Simulation summary

## bismuth trisulfide, freestanding sheet, in-plane strain: +3.6%, biaxial
DFT (PBE) results
E(ε) − E(0): 19.23 meV/atom
average in-plane stress (tensile positive): 2.966 N/m